Computed values

Within RPBE//rev-vdW-DF2, the reaction TaI5* → TaI4* + I* on Si-terminated TaSi2(10-12) (remark: the saddle has no imaginary mode on a rigid slab; the saddle is mainly another motion than the bond's breaking; further bonds break past the saddle) is found to have an energy barrier for the surface reaction from the adsorbed initial state of 0.13 eV and an ETS relative to the gas-phase reactant of -0.68 eV.
the breakup of surface-bound Al(CH3CH(CH2)CH3)Br2 into surface-bound Al(CH3CH(CH2)CH3)Br and one Br adatom on aluminum-terminated gamma-TiAl(110) was studied in RPBE//rev-vdW-DF2, where its energy barrier for the surface reaction from the adsorbed initial state equals 0.09 eV and its ETS relative to the gas-phase reactant equals -0.73 eV.
loss of a C atom from CH3C* to the Al/Ni-terminated NiAl(110) surface, leaving CH3* + C* was studied in RPBE//rev-vdW-DF2, where its energy barrier for the surface reaction from the adsorbed initial state equals 1.55 eV.
the reaction Ru(chd)(CO)3* → Ru(CO)3* + chd* on Ru(10-15) (chd: 1,3-cyclohexadiene) was studied in optB88-vdW//rev-vdW-DF2 (remark: the same calculation in rev-vdW-DF2 missed its lab check; it probably has a faster way to split; DFT didn't follow the whole path), where its energy barrier for the surface reaction from the adsorbed initial state equals 0.73 eV and its ETS relative to the gas-phase reactant equals -3.07 eV.
the elementary step SiCl2CH3* + * → CH3* + SiCl2* on Cu(111) was studied in RPBE//rev-vdW-DF2, where its energy barrier for the surface reaction from the adsorbed initial state equals 1.35 eV.
Within r2SCAN+rVV10//rev-vdW-DF2, the bond-breaking step that turns adsorbed Rh(C2H5)(CO)2 into adsorbed Rh(C2H4)(CO)2 plus hydrogen adatom on Al/Rh-terminated RhAl(110) (remark: the same calculation in rev-vdW-DF2 missed its lab check; the barrier may be too low, as DFT didn't follow the whole path) is found to have an energy barrier for the surface reaction from the adsorbed initial state of 0.33 eV.
the reaction TaCl5* → TaCl4* + Cl* on N-terminated ε-TaN(10-11) was studied in rev-vdW-DF2 (remark: this method missed its lab check; it probably has a faster way to split), where its energy barrier for the surface reaction from the adsorbed initial state equals 0.03 eV and its ETS relative to the gas-phase reactant equals -4.13 eV.
Within optB88-vdW//rev-vdW-DF2, the elementary step MoO(C2H5)F3* + * → MoOF3* + C2H5* on Mo(110) (remark: the same calculation in rev-vdW-DF2 missed its lab check) is found to have an energy barrier for the surface reaction from the adsorbed initial state of 0.47 eV.
the reaction OH* → H* + O* on Si-terminated ZrSi2(021) (axes c < a < b) was studied in rev-vdW-DF2 (remark: this method missed its lab check), where its energy barrier for the surface reaction from the adsorbed initial state equals 1.03 eV.
the reaction SiCl2I2* → SiCl2I* + I* on Ru/Si-terminated CsCl-type RuSi(110) was studied in optB88-vdW//rev-vdW-DF2 (remark: the same calculation in rev-vdW-DF2 missed its lab check; it probably has a faster way to split), where its energy barrier for the surface reaction from the adsorbed initial state equals 0.10 eV and its ETS relative to the gas-phase reactant equals -0.99 eV.
hydrogen transfer from adsorbed SiH2N(C(CH3)(NCH3))(CH3) to the Ir(111) surface leaving adsorbed SiHN(C(CH3)(NCH3))(CH3) was studied in optB88-vdW//rev-vdW-DF2 (remark: the same calculation in rev-vdW-DF2 missed its lab check; the saddle is mainly another motion than the bond's breaking), where its energy barrier for the surface reaction from the adsorbed initial state equals 0.04 eV.
Within r2SCAN+rVV10//rev-vdW-DF2, SiClN(CH3)2(ads) → SiN(CH3)2(ads) + Cl(ads) on Si-terminated NbSi2(10-12) (remark: the same calculation in rev-vdW-DF2 missed its lab check) is found to have an energy barrier for the surface reaction from the adsorbed initial state of 0.85 eV.
the elementary step CHC(C)NCHC* + * → CCHNCC* + CH* on Ni(111) was studied in r2SCAN+rVV10//rev-vdW-DF2 (remark: the same calculation in rev-vdW-DF2 missed its lab check), where its energy barrier for the surface reaction from the adsorbed initial state equals 0.71 eV.
the reaction MoN(PF3)* → Mo(PF3)* + N* on Mo/N-terminated β-Mo2N(001) was studied in r2SCAN+rVV10//rev-vdW-DF2 (remark: the same calculation in rev-vdW-DF2 missed its lab check), where its energy barrier for the surface reaction from the adsorbed initial state equals 0.85 eV.
Within r2SCAN+rVV10//rev-vdW-DF2, the reaction Si3H8* → SiH3SiH2SiH2* + H* on Ni/Si-terminated NiSi(111) precovered with 2.6 Si per nm² (1.16 nm² cell) (remark: the same calculation in rev-vdW-DF2 missed its lab check on clean surfaces' barriers) is found to have an energy barrier for the surface reaction from the adsorbed initial state of 0.41 eV, a transition-state energy relative to the separately adsorbed products of 1.38 eV and an ETS relative to the gas-phase reactant of -0.08 eV.
Within RPBE//rev-vdW-DF2, AlCl2(ads) → AlCl(ads) + Cl(ads) on Al-terminated RuAl(100) is found to have an energy barrier for the surface reaction from the adsorbed initial state of 0.41 eV.